{"formula": "Mg3ZnO4", "sg": "R-3m", "xc": "sX-LDA", "calculated E_gap [eV]": 5.11}